formula	case	method	remark	σ of the initial-state In 1s CLS over atoms [eV]	lowest In 1s binding energy relative to the mean over In atoms (initial state) [eV]	maximum initial-state In 1s CLS (site BE minus the atoms' mean BE) [eV]
a-InGaZnO (In:Ga:Zn = 1:2:1)	18 In atoms, defect-free, quenched sample 4	DFT-r2SCAN	not checked against measurements; a learned potential made the glass	0.27	-0.52	0.68
amorphous ternary oxide containing indium and zinc in a mole ratio of 5 to 1	60 In atoms, defect-free, quenched sample 2	DFT-r2SCAN	not checked against measurements; a learned potential made the glass	0.25	-0.61	0.58
amorphous ternary oxide containing indium and gallium in a mole ratio of 1 to 1	36 In atoms, defect-free, quenched sample 4	DFT-r2SCAN	not checked against measurements; a learned potential made the glass	0.30	-0.50	0.56
a-InGaZnO (In:Ga:Zn = 2:3:1)	24 In atoms, defect-free, quenched sample 2	DFT-r2SCAN	not checked against measurements; a learned potential made the glass	0.31	-0.69	0.48
amorphous InGaZnO4 with a low mass density of 5.24 g cm⁻³	24 In atoms, defect-free, quenched sample 7	DFT-r2SCAN	not checked against measurements; a learned potential made the glass	0.27	-0.60	0.47
a-InGaZnO (In:Ga:Zn = 3:2:1)	36 In atoms, defect-free, quenched sample 2	DFT-r2SCAN	not checked against measurements; a learned potential made the glass	0.32	-0.80	0.52
amorphous ternary oxide containing indium and zinc in a mole ratio of 2 to 1	48 In atoms, defect-free, quenched sample 1	DFT-r2SCAN	not checked against measurements; a learned potential made the glass	0.26	-0.51	0.60
amorphous ternary oxide containing indium and zinc in a mole ratio of 1 to 2	24 In atoms, defect-free, quenched sample 1	DFT-r2SCAN	not checked against measurements; a learned potential made the glass	0.22	-0.38	0.43
a-InGaZnO (In:Ga:Zn = 2:2:1)	28 In atoms, defect-free, quenched sample 6	DFT-r2SCAN	not checked against measurements; a learned potential made the glass	0.27	-0.48	0.53
amorphous In-Ga-Zn oxide (In:Ga:Zn = 2:1:1)	36 In atoms, defect-free, quenched sample 5	DFT-r2SCAN	not checked against measurements; a learned potential made the glass	0.29	-0.64	0.73